Computed values

[r²SCAN] RhPt6Cu in #12: minimum Pt–Cu interatomic distance = 2.72 Å, shortest Pt–Pt distance = 2.72 Å, minimum Rh–Pt interatomic distance = 2.76 Å
[r2SCAN+rVV10] Rb2CaCd2Te4 in #12: average electron effective mass = 0.36 m_0
[r²SCAN] SrNiSi3 in #107: DOS at the Fermi level = 0.31 per eV per atom
[r2SCAN+U] CaCr2(P2O7)2 in #1: rate of change of the band gap with pressure = 41.7 meV/GPa, calculated bandgap volume deformation potential αV = -3.58 eV, calculated volume deformation potential of the minimum direct band gap = -3.56 eV, relative change in magnetic moment per unit volumetric strain, (dM/M)/(dV/V) = 0.06, incompressibility K = 85.8 GPa
[r²SCAN] La2Ni4Cu5 in #69: minimum Ni–Cu interatomic distance = 2.44 Å, minimum La–Ni interatomic distance = 2.88 Å
[r²SCAN] La2PtGa7 in #99 (remark: metallic, and in good metals electrons carry most of the heat): B/G = 2.22, speed of sound (longitudinal) = 4.15 km s⁻¹, vt = 2.20 km s⁻¹, average sound speed v_avg = 2.46 km s⁻¹, Debye temperature θD = 269 K, minimum phonon thermal conductivity = 0.64 W/m·K
[r²SCAN] BaSr7Ca5 in Imm2: volume = 54.7 A^3/atom
[r²SCAN] Ta2Nb2Pd in #69: absorption cross section per unit volume of a small sphere in water from 400 to 700 nm = 14 μm²/μm³, absorption cross section per unit volume of a small sphere in water from 700 to 1350 nm = 3.7 μm²/μm³
[r²SCAN] LaRh2P in #63: electric field gradient Vzz at La = -4.52 ×10²¹ V/m², La-site field-gradient asymmetry parameter = 0.51, magnitude of the La quadrupole coupling constant = 22.5 MHz, highest-frequency La NQR line = 4.69 MHz, electric field gradient Vzz at P = -2.94 ×10²¹ V/m², P-site field-gradient asymmetry parameter = 0.08
[r²SCAN] CrMn2AlC in #123: DOS at the Fermi level = 0.41 per eV per atom
[HSE] Ca5NpN5 in #12: calculated minimum direct band gap = 1.82 eV
[r²SCAN] Sr2CaPdPt6B2 in R-3m: electric field gradient Vzz at Sr = -1.43 ×10²¹ V/m², Sr-site field-gradient asymmetry parameter = 0.00, magnitude of the Sr quadrupole coupling constant = 10.6 MHz, highest-frequency Sr NQR line = 1.76 MHz, electric field gradient Vzz at Ca = 3.61 ×10²¹ V/m², Ca-site field-gradient asymmetry parameter = 0.00
[r²SCAN] IrTeSe2 in #1: shortest Se–Se distance = 2.43 Å, minimum Ir–Se interatomic distance = 2.49 Å, minimum Te–Se interatomic distance = 2.59 Å
[r2SCAN+U shifted to the HSE06 gap] MgMn6O12 in #9: refractive index at 589 nm for light polarized at 19° to a = 2.41, RI at 589 nm (23° from the c axis) = 2.54, refractive index nb at 589 nm = 2.68
[r²SCAN] Sr3Mg2Cu2As4 in #164: rate of change of the band gap with pressure = -5.6 meV/GPa, calculated bandgap volume deformation potential αV = 0.32 eV, calculated volume deformation potential of the minimum direct band gap = -4.93 eV, incompressibility K = 57.6 GPa
[r²SCAN] La8AuSn2 in #12: number of electrons in occupied 5s states per Sn atom = 1.3, normalized first moment of the occupied Sn 5s projected density of states about EF = -7.22 eV, number of electrons in occupied 5p states per Sn atom = 2.8, normalized first moment of the occupied Sn 5p projected density of states about EF = -2.00 eV